formula & symmetry & case & functional & remark & result \\
\hline
rhombohedral Pd$_{3}$Ge$_{4}$ (11$\bar{2}$0) & No. 166 & t$_{film}$ = 7.9 Å & MACE-MPA-0 (machine-learned potential) & - & E$_{surf}$ 0.78 J m-2 \\
tetragonal HfPdCu (110) & No. 123 & t$_{film}$ = 7.1 Å & r2SCAN & - & vacuum work function 4.30 eV \\
tetragonal Ta$_{2}$W$_{2}$Ir & No. 139 & - & PBEsol & doubtful: it relaxed to a cell whose proportions differ from the given one's by over 8% & DOS near E$_{F}$ (about ±0.4 eV) 0.776 states/eV per atom \\
Sc4BiTe3 & I4/mmm & - & MS0 & - & computed E$_{gap}$ 0.00 eV \\